Simulation summary

MoSe₃Te₅W₃ [P3m1], substitutional Bi impurity at the W site (next to 6 Se), 1 out of 9 by rVV10 → substitutional energy 2.29 eV
AuCuS₃Se [P2₁/m], (001) surface plane, 22.9 Å thick film by GGA-PBEsol → theoretical band-gap energy 0.39 eV
NaCl-type ScSe, substitutional I impurity at the Se site, 1 out of 16 by HSE06 → density of states within about 0.4 eV of the Fermi energy 0.507 states/eV per atom
MgO₃V [Cmcm] by HISS (remark: doubtful) → theoretical largest E_g near the Fermi energy 5.391 eV
AlGaN₂ [R3m], substitutional S impurity at the N site (next to 1 Al and 3 Ga), 1 out of 16 by r²SCAN → substitutional energy 3.13 eV
Cu₂HgS₄Si [I4̄2m] by evGW0@r2SCAN → theoretical band-gap energy 1.12 eV
GaRu₃Ti₂ [P3̄m1], neutral Ti-on-Ga antisite defect, supercell size: 36 atoms, reference: pure elements by r²SCAN → defect formation energy -0.63 eV
Al₆CaPd₄ [P6̄m2], neutral vacant Al site (11-fold site), 33-site supercell by GGA-PBEsol → density of states within about 0.4 eV of the Fermi energy 0.385 states/eV per atom
Ag₃Pd₅Sn₄Zr₄ [P4̄3m] by MACE-MPA-0 (machine-learned potential) → atomic volume 18.8 Å³ per atom
MoSe₄W [P6̄m2], neutral Mo interstitial, supercell size: 24 atoms, reference: pure elements by MS1 (remark: doubtful: it includes the strain energy of another functional's geometry) → defect formation energy 4.34 eV
brownmillerite-type Al₂Ca₂O₅, substitutional Ag impurity at the Ca site, 1 out of 8 by AM05 → theoretical largest E_g near the Fermi energy 3.098 eV, theoretical HOMO-LUMO gap 0.254 eV
AlF₄Na [P2₁/m], substitutional Zn impurity at the Al site, 1 out of 4 by GGA-PBEsol → unit-cell parameter a 3.685 Å, lattice constant b 5.302 Å, unit-cell edge length c 7.662 Å, mean dopant–neighbour distance over the 6 closest atoms 1.948 Å, atomic volume change ΔΩ/Ω_0 0.311 %